InTi2C [R3m], on the lattice of MgTi2C; rMS-RPBEl; density of states within about 0.2 eV of the Fermi energy 0.385 states/eV per atom; mean Fermi velocity ⟨vF⟩ 3.790 10⁵ m/s
PtAuAgIn [P42/mmc]; optB88-vdW; density of states within about 0.2 eV of the Fermi energy 0.376 states/eV per atom
LaRuSi3 [I4mm]; HSE06; density of states within about 0.2 eV of the Fermi energy 0.293 states/eV per atom
BaAu3Ag2 [P6/mmm]; WC; density of states within about 0.2 eV of the Fermi energy 0.507 states/eV per atom
Na2RuBr6 [R-3]; TM; density of states within about 0.2 eV of the Fermi energy 0.464 states/eV per atom; spin polarisation of the electronic states near the Fermi level -99.74 %; maximum local spin moment 1.409 μB
TaAgPtNi [I-4m2]; PBEsol; density of states within about 0.2 eV of the Fermi energy 0.797 states/eV per atom; mean Fermi velocity ⟨vF⟩ 2.530 10⁵ m/s; arithmetic mean of the Voigt and Reuss shear moduli 71.72 GPa; VRH-averaged elastic modulus E 195.0 GPa; elastic constant C11 276.8 GPa; elastic constant C12 222.9 GPa
Co2PtAl3 [P4/mmm]; TPSS; density of states within about 0.2 eV of the Fermi energy 0.307 states/eV per atom
CeIrSi3 [I4mm]; HSE12s; density of states within about 0.2 eV of the Fermi energy 0.238 states/eV per atom; spin polarisation of the electronic states near the Fermi level -3.91 %
TaTiSb [P4/nmm], in the unit cell of HfTiSb; r2SCAN+D3(BJ)-ATM; density of states within about 0.2 eV of the Fermi energy 0.650 states/eV per atom
Ga2Al2AsBi3 [P3m1], in the unit cell of Ga2Al2AsSb3; BLYP; density of states within about 0.2 eV of the Fermi energy 0.088 states/eV per atom
Be5Sc [P6/mmm]; MS2; density of states within about 0.2 eV of the Fermi energy 0.266 states/eV per atom
ordered Ba1.5Sr0.5N2Br [P1]; PBEsol; density of states within about 0.2 eV of the Fermi energy 0.470 states/eV per atom; arithmetic mean of the Voigt and Reuss shear moduli 20.76 GPa; VRH-averaged elastic modulus E 53.54 GPa; ν_VRH 0.289; polycrystalline longitudinal sound velocity 3.682 km/s; isotropic aggregate VS 2.005 km/s
SrAl3Si [I4mm]; HISS (remark: doubtful); density of states within about 0.2 eV of the Fermi energy 0.299 states/eV per atom
ordered LaHg0.75Zn0.25 [P4/mmm], pressurized to 8 GPa; PBEsol; density of states within about 0.2 eV of the Fermi energy 0.902 states/eV per atom
niobium gallium carbide MAX phase, (10-10) in-plane biaxial strain of +0.8%; r2SCAN+D3(BJ)-ATM; density of states within about 0.2 eV of the Fermi energy 0.417 states/eV per atom; energy difference ΔE with respect to the unstrained lattice 2.002 meV/atom; avg. in-plane stress (+ = tension) 2.816 GPa
Mg2AuCu3 [R-3m]; mBEEF; density of states within about 0.2 eV of the Fermi energy 0.411 states/eV per atom
W2AlNi [Pmm2], on the lattice of W2IrNi; optB88-vdW; density of states within about 0.2 eV of the Fermi energy 0.892 states/eV per atom; mean Fermi velocity ⟨vF⟩ 2.697 10⁵ m/s
In2GaAs2Bi [Cm]; PBEsol; density of states within about 0.2 eV of the Fermi energy 0.056 states/eV per atom; arithmetic mean of the Voigt and Reuss shear moduli 23.37 GPa; VRH-averaged elastic modulus E 60.67 GPa; ν_VRH 0.298; polycrystalline longitudinal sound velocity 3.602 km/s; isotropic aggregate VS 1.932 km/s
TaW4 [I4/m]; optB88-vdW; density of states within about 0.2 eV of the Fermi energy 0.385 states/eV per atom
Ta2AlC MAX phase [P63/mmc], (11-20) in-plane biaxial strain of -3%; r2SCAN; density of states within about 0.2 eV of the Fermi energy 0.277 states/eV per atom; energy difference ΔE with respect to the unstrained lattice 32.51 meV/atom; avg. in-plane stress (+ = tension) -12.62 GPa
Cu2Ag5 [C2/m]; r2SCAN; density of states within about 0.2 eV of the Fermi energy 0.268 states/eV per atom
ordered W1.5Mo1.5Ru [P-4m2]; r2SCAN+SOC; density of states within about 0.2 eV of the Fermi energy 1.018 states/eV per atom
CoCu2 [P-62m]; vdW-DF-cx; density of states within about 0.2 eV of the Fermi energy 1.325 states/eV per atom; spin polarisation of the electronic states near the Fermi level -72.62 %; maximum local spin moment 1.512 μB
HfNbGe2 [Imm2], in the unit cell of HfMoGe2; PBEsol; density of states within about 0.2 eV of the Fermi energy 0.896 states/eV per atom; mean Fermi velocity ⟨vF⟩ 2.256 10⁵ m/s; Drude plasma energy ħω_p averaged over directions 3.120 eV; direction-averaged resistivity scaling figure of merit (ρ0λ) 14.99 10⁻¹⁶ Ω m²
Si2Ge3C [Imm2]; GFN1-xTB (tight binding); density of states within about 0.2 eV of the Fermi energy 0.028 states/eV per atom
Nb2VRh [P4/mmm]; r2SCAN; density of states within about 0.2 eV of the Fermi energy 0.841 states/eV per atom; mean Fermi velocity ⟨vF⟩ 3.075 10⁵ m/s
Cu2PS4 [I-42m], (001) in-plane biaxial strain of +1.2%; HSE06; density of states within about 0.2 eV of the Fermi energy 0.555 states/eV per atom; energy difference ΔE with respect to the unstrained lattice 0.786 meV/atom; avg. in-plane stress (+ = tension) 0.596 GPa
MgCoGa [I4mm]; r2SCAN; density of states within about 0.2 eV of the Fermi energy 0.446 states/eV per atom; mean Fermi velocity ⟨vF⟩ 4.604 10⁵ m/s; spin polarisation of the electronic states near the Fermi level -8.87 %; arithmetic mean of the Voigt and Reuss shear moduli 60.28 GPa; VRH-averaged elastic modulus E 146.3 GPa; elastic constant C11 149.2 GPa
Nb3Pd [Cmmm]; PBEsol (remark: doubtful); density of states within about 0.2 eV of the Fermi energy 0.845 states/eV per atom
NbW3 [Immm]; HISS; density of states within about 0.2 eV of the Fermi energy 0.293 states/eV per atom; mean Fermi velocity ⟨vF⟩ 8.889 10⁵ m/s; arithmetic mean of the Voigt and Reuss shear moduli 128.6 GPa; VRH-averaged elastic modulus E 338.0 GPa; ν_VRH 0.315; polycrystalline longitudinal sound velocity 5.355 km/s
HfPtCuZn [F-43m]; rSCAN; density of states within about 0.2 eV of the Fermi energy 0.519 states/eV per atom; mean Fermi velocity ⟨vF⟩ 5.175 10⁵ m/s
YNi2Al3 [P6/mmm], in the unit cell of YPd2Al3; PBEsol; density of states within about 0.2 eV of the Fermi energy 0.540 states/eV per atom; maximum local spin moment 0.000 μB